formula	case	theory	remark	E_vac − E_F [eV]
ZnAl2S4	sheet	DFT (r2SCAN)	doubtful	3.06
carbon	two-dimensional (2D) nanosheet	SCAN	doubtful	4.29